Computed values

gaseous P(NH2)3 / PBE0-D3(BJ) / shortest center-to-ligand P-N distance 1.693 angstrom / longest phosphorus-nitrogen distance from centre to ligand 1.726 angstrom / intrinsic atomic orbital charge on the central P 0.97 e / QTAIM atomic charge q(P) at the central atom 2.11 e